Ru₂Co₃Ag₅ (space group P-6m2, hexagonal) was studied in DFT-PBE, where its near-Fermi-level density of states (DOS, window half-width ≈ 0.2 eV) equals 0.825 states/eV per atom, its spin polarisation of the electronic states near the Fermi level equals -14.67 % and its largest atomic spin magnetic moment equals 1.494 μ_B.
HfTaAlC (space group P-3m1, trigonal) was studied in DFT-PBEsol, where its near-Fermi-level density of states (DOS, window half-width ≈ 0.2 eV) equals 0.305 states/eV per atom.
Mo3RuPt2Si3 (space group P3m1) was studied in WC, where its near-Fermi-level density of states (DOS, window half-width ≈ 0.2 eV) equals 0.380 states/eV per atom.
AlWMo₂ (space group P2/m, monoclinic) (-1.6% equibiaxial strain in (100)) was studied in SCAN, where its near-Fermi-level density of states (DOS, window half-width ≈ 0.2 eV) equals 0.643 states/eV per atom and its average Fermi velocity equals 4.407 10⁵ m/s.
Within r2SCAN+D3(BJ), RuBr₃ (space group P6₃/mcm, hexagonal) (+2.4% equibiaxial strain in (0001)) is found to have a near-Fermi-level density of states (DOS, window half-width ≈ 0.2 eV) of 0.711 states/eV per atom, an E_strained − E_unstrained of 2.229 meV per atom and a mean in-plane stress σ_∥ (positive = tensile) of 0.630 GPa.
LuAu (space group Pm-3m, cubic) (lattice fixed to that of MgAu) was studied in AM05, where its near-Fermi-level density of states (DOS, window half-width ≈ 0.2 eV) equals 0.517 states/eV per atom and its average Fermi velocity equals 7.160 10⁵ m/s.
Within PBE+D3, AgSn₃ (space group Pm-3m, cubic) (remark: doubtful: the k-mesh, or the interpolation on it, may be too coarse) is found to have a near-Fermi-level density of states (DOS, window half-width ≈ 0.2 eV) of 0.365 states/eV per atom and an average Fermi velocity of 8.633 10⁵ m/s.
BaCuP (space group P6₃/mmc, hexagonal) was studied in DFT-r2SCAN, where its near-Fermi-level density of states (DOS, window half-width ≈ 0.2 eV) equals 0.165 states/eV per atom.
Within AM05, TaSbS₅ (space group I4mm, tetragonal) is found to have a near-Fermi-level density of states (DOS, window half-width ≈ 0.2 eV) of 0.447 states/eV per atom.
Within TPSS, LiNi2Sn (space group Fm-3m) (on the lattice of MnNi2Sn) is found to have a near-Fermi-level density of states (DOS, window half-width ≈ 0.2 eV) of 0.651 states/eV per atom, an average Fermi velocity of 5.153 10⁵ m/s and a largest atomic spin magnetic moment of 0.000 μ_B.
ordered Hf₀.₅Ti₀.₅Se₂ (space group P-4m2, tetragonal) (pressure: 6 GPa) was studied in DFT-PBE (remark: doubtful), where its near-Fermi-level density of states (DOS, window half-width ≈ 0.2 eV) equals 0.107 states/eV per atom.
Co2Pt3PdSi3 (space group Amm2) was studied in DFT-PBEsol, where its near-Fermi-level density of states (DOS, window half-width ≈ 0.2 eV) equals 0.719 states/eV per atom, its spin polarisation of the electronic states near the Fermi level equals -69.25 % and its largest atomic spin magnetic moment equals 1.024 μ_B.
C49 ZrSi₂ was studied in vdW-DF, where its near-Fermi-level density of states (DOS, window half-width ≈ 0.2 eV) equals 0.288 states/eV per atom.
Within SCAN, PbGe5C2 (space group P3m1) (remark: doubtful: the k-mesh, or the interpolation on it, may be too coarse) is found to have a near-Fermi-level density of states (DOS, window half-width ≈ 0.2 eV) of 0.201 states/eV per atom.
AlBNAs (space group R3m, rhombohedral) was studied in rev-vdW-DF2, where its near-Fermi-level density of states (DOS, window half-width ≈ 0.2 eV) equals 0.146 states/eV per atom.
B2 CoFe (under uniaxial strain of -3% in the [110] direction) was studied in RPBE, where its near-Fermi-level density of states (DOS, window half-width ≈ 0.2 eV) equals 0.610 states/eV per atom, its average Fermi velocity equals 3.881 10⁵ m/s, its spin polarisation of the electronic states near the Fermi level equals -51.29 %, its largest atomic spin magnetic moment equals 2.871 μ_B, its E_strained − E_unstrained equals 8.451 meV per atom and its uniaxial stress (tension positive) equals -7.480 GPa. As measured, unstrained CoFe (Pm-3m) has an ordered moment of 2.9 μB (for Fe).
Within DFT-r2SCAN, a 2D slab of WReSe₄ is found to have a near-Fermi-level density of states (DOS, window half-width ≈ 0.2 eV) of 0.453 states/eV per atom.
RuCo₃Ag₂ (space group Pmmm, orthorhombic) (lattice fixed to that of RuCo₃Ni₂) was studied in MS2, where its near-Fermi-level density of states (DOS, window half-width ≈ 0.2 eV) equals 0.704 states/eV per atom, its spin polarisation of the electronic states near the Fermi level equals -29.76 % and its largest atomic spin magnetic moment equals 1.765 μ_B.
TaCrC₂ (space group P-6m2, hexagonal) was studied in r2SCAN+rVV10, where its near-Fermi-level density of states (DOS, window half-width ≈ 0.2 eV) equals 0.644 states/eV per atom and its average Fermi velocity equals 3.628 10⁵ m/s.
Within DFT-PBEsol, Al2Au (space group I4/mcm) (at 9 GPa) is found to have a near-Fermi-level density of states (DOS, window half-width ≈ 0.2 eV) of 0.338 states/eV per atom.
Ni₃Ag₃Sn₂ (space group Pm, monoclinic) was studied in DFT-r2SCAN, where its near-Fermi-level density of states (DOS, window half-width ≈ 0.2 eV) equals 0.450 states/eV per atom.
ZnHfH₆ (space group R-3m, rhombohedral) (pressure: 20 GPa) was studied in r2SCAN+rVV10, where its near-Fermi-level density of states (DOS, window half-width ≈ 0.2 eV) equals 0.033 states/eV per atom.
Within rev-vdW-DF2, CrB-type CuZr (+1.5% equibiaxial strain in (100)) is found to have a near-Fermi-level density of states (DOS, window half-width ≈ 0.2 eV) of 0.987 states/eV per atom, an average Fermi velocity of 2.368 10⁵ m/s, an E_strained − E_unstrained of 4.117 meV per atom and a mean in-plane stress σ_∥ (positive = tensile) of 2.412 GPa.
Within r2SCAN+rVV10, Ti₂Ru₄PtAl₃ (space group R3m, rhombohedral) (under uniaxial strain of +1.5% in the [0001] direction) is found to have a near-Fermi-level density of states (DOS, window half-width ≈ 0.2 eV) of 0.332 states/eV per atom, an E_strained − E_unstrained of 2.729 meV per atom and a uniaxial stress (tension positive) of 4.287 GPa.
Bi₂SbTe₃ (space group P-3m1, trigonal) was studied in DFT (LDA) (remark: doubtful), where its near-Fermi-level density of states (DOS, window half-width ≈ 0.2 eV) equals 0.567 states/eV per atom.
Within optB88-vdW, Ni6SbS2 (space group I4mm) is found to have a near-Fermi-level density of states (DOS, window half-width ≈ 0.2 eV) of 0.870 states/eV per atom.
B2 AuY (space group Pm-3m) was studied in SCAN, where its near-Fermi-level density of states (DOS, window half-width ≈ 0.2 eV) equals 0.498 states/eV per atom and its average Fermi velocity equals 7.347 10⁵ m/s.
Ir2Pt3PdSi3 (space group Amm2) (on the lattice of Co2Pt3PdSi3) was studied in DFT-PBEsol, where its near-Fermi-level density of states (DOS, window half-width ≈ 0.2 eV) equals 0.487 states/eV per atom.
tetragonal rutile VO₂ (uniaxially strained by +2% along [001], zero transverse strain) was studied in r2SCAN+rVV10, where its near-Fermi-level density of states (DOS, window half-width ≈ 0.2 eV) equals 0.469 states/eV per atom, its spin polarisation of the electronic states near the Fermi level equals 100 % and its largest atomic spin magnetic moment equals 1.127 μ_B.
ordered Zr₀.₅Ti₀.₅N (space group P-6m2, hexagonal) (-0.75% equibiaxial strain in (0001)) was studied in DFT-r2SCAN, where its near-Fermi-level density of states (DOS, window half-width ≈ 0.2 eV) equals 0.288 states/eV per atom, its E_strained − E_unstrained equals 2.653 meV per atom and its mean in-plane stress σ_∥ (positive = tensile) equals -4.693 GPa.
Within DFT-PBEsol, RuCoNiSi₆ (space group P3m1, trigonal) (+0.75% [11-20]/[0001] shear strain) is found to have a near-Fermi-level density of states (DOS, window half-width ≈ 0.2 eV) of 0.351 states/eV per atom, an E_strained − E_unstrained of 0.117 meV per atom and a shear stress component of 0.394 GPa.
Within WC, Ti6IrCu (space group Pm-3) is found to have a near-Fermi-level density of states (DOS, window half-width ≈ 0.2 eV) of 1.340 states/eV per atom.